Simulation summary

We ran ωB97M-V//ωB97X-D3(BJ) on the gas-phase dissociative electron attachment e⁻ + Ru(allyl)Cl(CO) → Ru(allyl)(CO)⁻ + Cl (remark: not checked against measurements; a ground state's spin is unsure) and found that its 0 K thermochemical limit for the reaction is 3.06 eV. We ran B2GP-PLYP-D3(BJ)//ωB97X-D3(BJ) on the gas-phase dissociative ionization e⁻ + GaCl2(StBu) → GaCl(StBu) + Cl⁺ + 2 e⁻ (remark: not checked against measurements) and found that its 0 K thermochemical limit for the reaction is 17.07 eV. We ran CCSD(T)//ωB97X-D3(BJ) on the loss of H⁻ from GeH(NH$_{2}$)$_{2}$ on gas-phase electron attachment to leave neutral Ge(NH$_{2}$)$_{2}$ (remark: not checked against measurements) and found that its 0 K thermochemical limit for the reaction is 0.44 eV. We ran ωB97M-V//ωB97X-D3(BJ) on the gas-phase electron-impact dissociative ionization e + TiCl$_{3}$(NH$_{3}$) → TiCl$_{3}$⁺ + NH$_{3}$ + 2e (remark: not checked against measurements) and found that its 0 K thermochemical limit for the reaction is 10.46 eV. We ran B2GP-PLYP-D3(BJ)//ωB97X-D3(BJ) on the gas-phase dissociative electron attachment e⁻ + ReO → Re + O⁻ (remark: not checked against measurements; a ground state's spin is unsure; lacks the spin-orbit correction) and found that its 0 K thermochemical limit for the reaction is 3.70 eV. We ran PBE0-D3(BJ)//ωB97X-D3(BJ) on the loss of Cl⁻ from ScHCl$_{2}$ on gas-phase electron attachment to leave neutral ScHCl (remark: not checked against measurements) and found that its 0 K thermochemical limit for the reaction is 1.64 eV. We ran ωB97M-V//ωB97X-D3(BJ) on the gas-phase dissociative ionization e⁻ + MoCl6 → MoCl5 + Cl⁺ + 2 e⁻ (remark: not checked against measurements; far from the other functionals) and found that its 0 K thermochemical limit for the reaction is 13.91 eV. We ran PBE0-D3(BJ)//ωB97X-D3(BJ) on the gas-phase dissociative electron attachment e⁻ + Rh(acac)(chd) → Rh(chd) + acac⁻ (acac: acetylacetonato, chd: 1,3-cyclohexadiene) (remark: not checked against measurements) and found that its 0 K thermochemical limit for the reaction is 1.77 eV. We ran ωB97M-V//ωB97X-D3(BJ) on the gas-phase dissociative electron attachment e⁻ + W(vinyl)Cl5 → WCl5 + C2H3⁻ (remark: not checked against measurements; far from the other functionals) and found that its 0 K thermochemical limit for the reaction is 0.53 eV. When the gas-phase dissociative electron attachment e⁻ + GaMeCl → GaCl⁻ + CH3 is calculated with CCSD(T)//ωB97X-D3(BJ) (remark: not checked against measurements), the 0 K thermochemical limit for the reaction is 0.62 eV. We ran PBE0-D3(BJ)//ωB97X-D3(BJ) on the gas-phase dissociative ionization e⁻ + AlMe2(acac) → AlMe(acac) + CH3⁺ + 2 e⁻ (acac: acetylacetonato) (remark: not checked against measurements) and found that its 0 K thermochemical limit for the reaction is 13.60 eV. When the gas-phase ion-pair formation e⁻ + SOF2 → SOF⁺ + F⁻ + e⁻ is calculated with B2GP-PLYP-D3(BJ)//ωB97X-D3(BJ) (remark: not checked against measurements), the 0 K thermochemical limit for the reaction is 10.33 eV. When the gas-phase dissociative ionization e⁻ + AsH(NHMe)2 → AsH(NHMe) + NHMe⁺ (rearranged) + 2 e⁻ is calculated with B2GP-PLYP-D3(BJ)//ωB97X-D3(BJ) (remark: not checked against measurements), the 0 K thermochemical limit for the reaction is 8.52 eV. When the gas-phase dissociative ionization e⁻ + HfCl3(StBu) → HfCl2(StBu)⁺ (rearranged) + Cl + 2 e⁻ is calculated with ωB97M-V//ωB97X-D3(BJ) (remark: not checked against measurements), the 0 K thermochemical limit for the reaction is 11.68 eV. We ran ωB97M-V//ωB97X-D3(BJ) on the gas-phase ion-pair formation e⁻ + AlEt → Al⁺ + C2H5⁻ + e⁻ (remark: not checked against measurements) and found that its 0 K thermochemical limit for the reaction is 8.72 eV. When the gas-phase dissociative electron attachment e⁻ + ScHEt2 → ScHEt + C2H5⁻ is calculated with B2GP-PLYP-D3(BJ)//ωB97X-D3(BJ) (remark: not checked against measurements), the 0 K thermochemical limit for the reaction is 3.21 eV. We ran B2GP-PLYP-D3(BJ)//ωB97X-D3(BJ) on the gas-phase dissociative electron attachment e⁻ + SbPhCl2 → SbPhCl + Cl⁻ (remark: not checked against measurements) and found that its 0 K thermochemical limit for the reaction is -0.13 eV. We ran B2GP-PLYP-D3(BJ)//ωB97X-D3(BJ) on the gas-phase dissociative ionization e⁻ + SiHMeCl → SiHMe⁺ + Cl + 2 e⁻ (remark: not checked against measurements) and found that its 0 K thermochemical limit for the reaction is 11.97 eV. We ran ωB97M-V//ωB97X-D3(BJ) on the gas-phase dissociative ionization e⁻ + WF5(OtBu) → WF4(OtBu) + F⁺ + 2 e⁻ (remark: not checked against measurements) and found that its 0 K thermochemical limit for the reaction is 22.36 eV. We ran ωB97M-V//ωB97X-D3(BJ) on the gas-phase dissociative electron attachment e⁻ + Ga(vinyl)3 → Ga(vinyl)2 + C2H3⁻ (remark: not checked against measurements) and found that its 0 K thermochemical limit for the reaction is 2.95 eV. When electron-impact ion-pair formation from gas-phase GeF$_{2}$I$_{2}$ giving GeFI$_{2}$⁺ and F⁻ is calculated with PBE0-D3(BJ)//ωB97X-D3(BJ) (remark: not checked against measurements), the 0 K thermochemical limit for the reaction is 9.65 eV. We ran B2GP-PLYP-D3(BJ)//ωB97X-D3(BJ) on the gas-phase dissociative ionization e⁻ + InMe2(SiMe3) → InMe2⁺ + SiMe3 + 2 e⁻ (remark: not checked against measurements) and found that its 0 K thermochemical limit for the reaction is 8.44 eV. We ran r2SCAN-D4//ωB97X-D3(BJ) on the gas-phase dissociative ionization e⁻ + Fe(CO)(NO)2 → Fe(NO)2 + CO⁺ + 2 e⁻ (remark: not checked against measurements) and found that its 0 K thermochemical limit for the reaction is 15.60 eV. When the gas-phase ion-pair formation e⁻ + SeCl(OiPr) → Se(OiPr)⁺ + Cl⁻ + e⁻ is calculated with ωB97M-V//ωB97X-D3(BJ) (remark: not checked against measurements), the 0 K thermochemical limit for the reaction is 7.43 eV.